{"compound": "trigonal Zr8O2N", "space_group": "No. 164", "method": "DFT (r2SCAN)", "contribution of {0001} to the surface area of the equilibrium crystal shape (ECS) [%]": 17.3}
{"compound": "cubic Ca3Rh4Ga4", "space_group": "No. 217", "method": "DFT (r2SCAN)", "B0 [GPa]": 101}
{"compound": "Hf2MoO6", "space_group": "P-1", "method": "r2SCAN+rVV10", "crystallographic density Dx [g/cm3]": 9.17, "E_compound − E_competing phases [meV atom⁻¹]": 115, "cohesive energy [eV/atom]": 7.23}
{"compound": "trigonal BaMg2N2", "space_group": "No. 164", "method": "DFT (r2SCAN)", "heat of formation [eV/atom]": -0.75}
{"compound": "Ba4PdSn11O16", "space_group": "Pm", "method": "DFT (r2SCAN)", "computed energy band gap [eV]": 0.64}
{"compound": "tetragonal TiSnO3", "space_group": "No. 87", "method": "DFT (r2SCAN)", "mean atomic volume [Å^3/atom]": 14.4}
{"compound": "tetragonal BaSnF4", "space_group": "No. 129", "method": "the RPA on formation and cohesion (on r2SCAN's orbitals)", "atomisation energy per atom within the random phase approximation (RPA) [eV/atom]": 4.59}
{"compound": "Ag2HgSnSe4", "space_group": "Pmn21", "method": "the study of doping limits (r2SCAN+rVV10, against HSE06's band edges)", "E_CBM − E_pin for n-type doping [eV]": -0.22, "p-type Fermi-level pinning energy above the valence-band maximum [eV]": 0.17}